Computed values

L21 VCo2Si, (110) surface plane, 6.0 Å film
functional: GGA-PBE
surface energy per unit area: 1.9 J/m²

α-quartz germanium oxide, (0001) surface plane, 9.5 Å film
functional: GGA-PBEsol
IP: 8.2 eV